First-principles data

Formula  Symmetry  System  Functional  Remark  Result
surface reaction Al(C₂H₅)₂(CH₃O)* → Al(C₂H₅)₂* + CH₃O* over Al-terminated D0_23-ZrAl₃(110)  -  -  rev-vdW-DF2  a reactant or product has no intact minimum  dTS(Al-O), breaking bond 2.56 Å; ν‡ (magnitude of the imaginary frequency, fixed slab) 169 cm⁻¹; net Bader charge of the adsorbate at the transition state -1.19 e; ZPE difference between transition state and initial state -0.03 eV
Ru2Al3  I4/mmm  Sb migration by the vacancy mechanism, starting from Sb on Ru's site and a vacancy of Ru, whose lowest pair has Sb moved to Al's site  RPBE on r2SCAN geometries  not checked against measurements; the host rearranges differently round the pair and the lone vacancy  Eb(solute–vacancy), with Eb > 0 for attraction 0.84 eV
the aqueous reaction H3PO4 + GeF2(OH)(OSiH3) → P(O)(OH)2(OGeF2(OH)) + SiH3(OH)  -  undissociated molecules at 1 mol/L in pure water, no explicit solvent  ωB97M-V/C-PCM//B3LYP-D4  checked against only a few measurements  Gibbs free energy of reaction at 25 °C 23.2 kJ mol⁻¹
CuInP2S6-type monolayer of CuGaP2Se6 in its polar form  -  the polar form is taken with its dipole pointing up, in an applied vertical field D/ε0, positive upward, atoms held fixed, steps are vacuum above minus below, without the applied field's own drop  HSE06 on r2SCAN+rVV10 geometries  not checked against measurements  potential step at an applied field of -2 V/nm -721.2 mV; potential step at an applied field of 0 V/nm 358.7 mV; potential step at an applied field of 2 V/nm 1438.7 mV
amorphous phase of In-Ga-Zn-O with 1:4:1 cation stoichiometry  -  O atom (bonded to 1 In, 1 Ga and 1 Zn at 1.91 to 2.10 Å), defect-free, quenched sample 4  HSE06 on r2SCAN geometries  such values missed their lab check; a learned potential made the glass  ¹⁷O NMR quadrupolar coupling parameter C_Q 5.25 MHz
gas-phase dissociative ionization e⁻ + Ru(vtms)(CO)3 → Ru(vtms)(CO)2 + CO⁺ + 2 e⁻  -  vtms: vinyltrimethylsilane  r2SCAN-D4//ωB97X-D3(BJ)  not checked against measurements  thermodynamic energy threshold E_thr at 0 K 15.41 eV
In₂O₃ (amorphous)  -  O atom (bonded to 4 In; 3.42 Å from the defect) at interstitial H (charge +1; as a hydroxyl; nearest metals In at 2.6 Å, In at 2.6 Å, In at 2.6 Å, In at 2.7 Å and In at 2.8 Å)  r2SCAN  not checked against measurements; a learned potential made the glass; without the cell's charged background, about 0.2 eV higher per unit of positive charge; with the core hole its sign may differ  initial-state ΔBE(O 1s) vs. the O mean in the defect-free film 0.69 eV; ΔEB(O 1s, initial state) with respect to the same site in the defect-free cell 0.15 eV
substrate-free GeO₂ film (tetragonal rutile, P42/mnm) with (101) orientation and 6 layers of cations  -  in-plane lattice relaxed, with areas as cut, bare  one-shot HSE06 on r2SCAN+rVV10 orbitals and geometries  not checked against measurements; the k-mesh can miss a band edge  depth of the bulk conduction band minimum below the mean vacuum level of the two faces 5.20 eV